Calculated properties

HSE06 on r2SCAN geometries gives an O atom (bonded to 1 In and 3 Ga at 1.85 to 2.17 Å) in InGaZnO4 with an amorphous structure (defect-free, quenched sample 5) (remark: such values missed their lab check; a learned potential made the glass; the sign means little, as η is near 1) a quadrupole coupling C_Q of ¹⁷O of -3.03 MHz.